DFT results

| formula | symmetry | system | method | remark | result |
|---|---|---|---|---|---|
| amorphous indium-zinc oxide (2:1 In:Zn) | - | O atom (bonded to 2 In and 2 Zn at 1.94 to 2.40 Å), melt-quench model no. 5, without defects | LAK on r2SCAN geometries | such values missed their lab check; a learned potential made the glass | ¹⁷O NMR quadrupolar coupling parameter C_Q -2.46 MHz |
| aqueous cleavage of the Si-Si bond of Si(OH)3-SiH2CH3 (a cluster model of carbon-doped silicon) by water | - | 3 additional explicit water molecules, pure water, associative mechanism | r2SCAN-D4/SMD//B3LYP-D4 | this method missed its lab check | G_rel of the reactant complex (RC) at 25 °C, with the infinitely separated reactants set to zero 8.4 kJ mol⁻¹; G(TS1) − ΣG(isolated reactants) at 25 °C (Si–O bond formation and 3 H transfers) 94.4 kJ mol⁻¹; ΔG(separated reactants → intermediate adduct) at 25 °C 51.9 kJ mol⁻¹; relative Gibbs energy of TS2 at 25 °C (Si-Si bond cleavage and 4 H transfers, separated reactants = 0) 115.6 kJ mol⁻¹; G_rel of the product complex (25 °C, reference: infinitely separated reactants) -103.0 kJ mol⁻¹ |
| single Fe adatom at a type-A step edge (square microfacet) of Ru(0001) | - | - | transition-state theory on r2SCAN+rVV10 with PBEsol's prefactor | this method missed its lab check on barriers; the slab's magnetism may be an artefact | Γ_hop per path for step descent at 25 °C 120 s⁻¹; Γ_hop per path for step descent at 100 °C 15000 s⁻¹; Γ_hop per path for step descent at 250 °C 3.6e+06 s⁻¹; Γ_hop per path for step descent at 400 °C 7.6e+07 s⁻¹ |
| CH4* → CH3* + H* on Mo(321) precovered with 7.2 × 10¹⁴ CH3 cm⁻² | - | slab cell with a surface area of 1.11 nm² | rev-vdW-DF2 | this method missed its lab check on clean surfaces' barriers; the search may have missed a lower arrangement of the layer | forward activation barrier from the adsorbed reactant 0.99 eV; reverse E_a relative to isolated adsorbed products 1.41 eV; transition-state energy relative to the gas-phase reactant 0.79 eV; ΔE_a,app (covered − clean), with gas-phase reference states 0.50 eV |
| Ir(CH2CHCH2)(CO)3_ads → Ir(CO)3_ads + CH2CHCH2_ads on the Ir(111) slab (areal density of preadsorbed CH2CHCH2 = 3.1 nm⁻²) | - | slab cell with a surface area of 1.61 nm² | harmonic transition-state theory on RPBE//rev-vdW-DF2 | the barrier may be far too high, as the path may not begin at the reactant's lowest pose; may be too fast, as any rise to the separated fragments isn't counted | log10 of the reactive sticking probability at 300 °C, assuming no blocking by the layer -16.5 |
| BP (F-43m) with Ge on 1.56% of the P sites (6.7×10²⁰ cm⁻³) | - | periodic array of neutral dopants, at the undoped r2SCAN lattice, no spin-orbit coupling | HSE06 on r2SCAN geometries | not checked against measurements | valence band edge shift due to doping (lowest split component) -0.657 eV; spectral weight of the lowest sublevel of the split valence band edge 10 %; doping-induced shift of the second-lowest sublevel of the split valence band edge 0.167 eV; spectral weight w of the second-lowest-lying state split from the VB edge 89 % |
| rutile GeO2 | #136 | Fe at the Ge position (Fe(Ge)), charge -1, spin 5/2, about D2h symmetry, nucleus: O with 3 Ge at 1.87 to 1.90 Å, 4.44 Å from the atom with the most spin, mean of 8 alike | DFT-HSE06 | - | isotropic hyperfine parameter a for ¹⁷O -0.38 MHz; anisotropic part b of the ¹⁷O hyperfine interaction (A∥ = a_iso + 2b) -0.23 MHz; oxygen-17 quadrupole coupling constant (QCC) 8.07 MHz; EFG asymmetry (V_xx − V_yy)/V_zz 0.13; Voronoi atomic spin population ρ 0.003 electrons; PAW-sphere p spin population of the atom 0.003 electrons |
| GaN | P63mc | interstitial F at the threading edge (a-type) dislocation, Burgers vector 1/3⟨11-20⟩, line along [0001], glide plane (1-100), core structure: 8 ring, one defect per 10.4 Å of line | DFT-r2SCAN | - | shortest interatomic distance from F in the bulk crystal (charge state -1) 1.97 Å; Löwdin atomic charge on F in the bulk (q = -1) -0.44 e |
| rutile SnO2 | - | Ag at the Sn position (Ag(Sn)), total magnetic moment 0 μB for q = +1 and 1 μB for q = 0 | DFT-r2SCAN | such values missed their lab check | FWHM at 0 K of the luminescence from electron capture by a centre of charge +1 0.45 eV |
| amorphous In-Ga oxide (In:Ga = 1:2) | - | In atom (bonded to 6 O at 2.11 to 2.41 Å), defect-free, quenched sample 7 | r2SCAN with semicore states | such values missed their lab check, which had only other elements; a learned potential made the glass; the sign means little, as η is near 1 | ¹¹⁵In NMR quadrupolar coupling parameter C_Q -153 MHz |
| amorphous gallium-zinc oxide (1:5 Ga:Zn) | - | Zn atom (bonded to 4 O; to 5 O without the defect; 2.29 Å from the defect) at an O vacancy holding one H (charge +1; as H on metal; the missing O was bonded to 5 Zn; nearest metals Zn at 1.9 Å, Zn at 2.3 Å, Zn at 2.3 Å, Zn at 2.4 Å and Zn at 2.7 Å) | DFT-r2SCAN | such values missed their lab check; a learned potential made the glass | ⁶⁷Zn NQCC (C_Q) -21.2 MHz; electric-field-gradient (EFG) asymmetry η 0.56 |
| amorphous gallium-zinc oxide (5:1 Ga:Zn) | - | O atom (bonded to 3 Ga; 2.60 Å from the defect) at an O vacancy with one H 3.9 Å away (charge -1; as H on metal; the missing O was bonded to 2 Ga and 2 Zn; the metals nearest to the vacant site are Ga at 1.4 Å, Ga at 1.7 Å, Ga at 2.1 Å, Ga at 3.0 Å and Ga at 3.6 Å) | DFT-r2SCAN | not checked against measurements; a learned potential made the glass; metals trap two of the electrons; without the cell's charged background, about 0.2 eV higher per unit of positive charge; with the core hole its sign may differ | ΔE_B(O 1s, initial state) with respect to the pristine-film O average -0.25 eV; O 1s binding energy shift without final-state effects, relative to the same atom in the absence of the defect -0.04 eV |
| elementary step CH2C* → CHC* + H* on the Al termination of Al3Ti(110) at 10.7 nm⁻² C precoverage | - | slab cell with a surface area of 1.4 nm² | rev-vdW-DF2 | this method missed its lab check on clean surfaces' barriers; the surface itself rearranges; the layer rearranges into a lower form than its reference; the layer has a lower arrangement that the search missed; counts from the reactant's rearranged layer; may include a further rebuilding of the surface | forward activation barrier from the adsorbed reactant 0.62 eV |
| ZnSe | - | vacancy on the Zn sublattice (V(Zn)), total magnetization (μB): 0 for q = 0, 1 for q = -1, metastable minimum for q = -1 | DFT-r2SCAN | the spin is unsure; one vibration describes it poorly; one charge would lose its carrier to a band; such barriers missed their lab check, and real ones can be far lower | classical electron trapping barrier from configuration-coordinate potential energy curves, defect charge 0 before capture 0.00 eV |
| zinc-blende GaAs | F-43m | B on Ga's site next to a vacancy of Ga, charge -2, spin 1/2, about Cs symmetry, nucleus: As with 1 B at 2.13 Å and 2 Ga at 2.50 Å, with the most spin | r2SCAN on HSE06 geometries | - | quadrupole coupling constant e²qQ/h of ⁷⁵As 54.7 MHz; Voronoi atomic spin population ρ 0.504 electrons |
| HfO2 | #29 | Ta-Sr pair (Ta(Hf)–Sr(Hf)), charge -2, spin 1/2, about C1 symmetry, nucleus: Hf with 7 O at 2.04 to 2.26 Å, 3.46 Å from the atom with the most spin | DFT-HSE06 | hardly checked against measurements for such a metal; the electron may be partly the host's own; the isotropic part lacks core polarization | principal component of A(¹⁷⁷Hf) with the smallest absolute value 9.67 MHz; intermediate-magnitude principal value of the ¹⁷⁷Hf hyperfine tensor 10.4 MHz; largest-magnitude principal value of the ¹⁷⁷Hf hyperfine tensor 11.1 MHz |
| β-Si3N4(0001) with 6.0 NH2 and 6.0 NH per nm² | - | band of the antisymmetric Si-N stretch of NH bonded to two Si (the lower in wavenumber of 2 such; one mode per cell) at the reacting site after the step N-H* + Si(nPr)Cl3 → N-Si(nPr)Cl2* + HCl, 1.5 nm² cell | rev-vdW-DF2 | not checked against measurements; the product may have lower forms; less sure, as it couples to atoms that were held | infrared intensity I_⊥ (per cell, field perpendicular to the surface plane) 0.2 km/mol |
| gaseous Te(NEt2)(OH) | - | name: (diethylamido)(hydroxo)tellurium | ωB97M-V//ωB97X-D3(BJ) | - | Te(5p) character of the hole left by vertical ionisation 90 %; O(2p) character of the hole left by vertical ionisation 5 %; hole-orbital RMS radius (vertical ionisation) 1.7 Å |
| bulk crystalline NiO | Fm-3m | etch reaction NiO(s) + 2 HCl(g) + 2 NH3(g) → NiCl2(NH3)2(g) + H2O(g) | ωB97M-V//r2SCAN+rVV10 | only r2SCAN+rVV10 has a lab check's verdict; another spin state is close in energy | overall ΔE per removed atom -1.21 eV |
| gas-phase formation of SiCl2(OH)2 and HCl from SiCl3OH and H2O by protonolysis | - | - | ωB97X-D3(BJ) | - | length of the newly formed Si–O bond in the first product 1.62 Å; MBO(Si–O) for the new bond in the first product 1.32; Si Hirshfeld charge (first product) 0.47 e; new H–Cl bond length in the second product 1.28 Å; H-Cl Mayer BO (bond formed, product 2) 0.99 |
| zinc-blende ZnS | - | vanadium at the Zn position | DFT-r2SCAN | - | QTAIM charge of the V atom with the defect in the +1 charge state 1.54 e; QTAIM charge of the V atom with the defect in the 0 charge state 1.33 e |
| bare TiN(100) | - | Cl atom (bonded to Ti of the surface) of the adsorbed product of the step ZrCl4 → ZrCl3* + Cl*, coverage 0.86 per nm² | RPBE ΔSCF on r2SCAN+rVV10 geometries | its lab check passed, but had no case like this; the product may have lower forms | BE(Cl 2p3/2) relative to the Fermi edge with single-line experimental calibration 198.05 eV |
| alpha-Al2O3 | #167 | Na at the Al position (Na(Al)), total magnetic moment 2 μB for q = 0 and 1 μB for q = -1 | HISS | the carrier changes its orbital on the way; such barriers missed their lab check, and real ones can be far lower | Marcus activation energy for hole capture by the defect in charge state -1 0.00 eV |
| O vacancy with added 2 H near the interface of amorphous Al2O3 on ZnO(11-20) | - | d_int = 0.5 Å (in ZnO, from interface #1) | DFT-HSE06 | one site in one model; one charge is only metastable; this method missed its lab check | thermodynamic charge-state transition energy (+2/+1) from the valence band top of ZnO 5.32 eV; thermodynamic charge-state transition energy (+2/0) from the valence band top of ZnO 3.15 eV |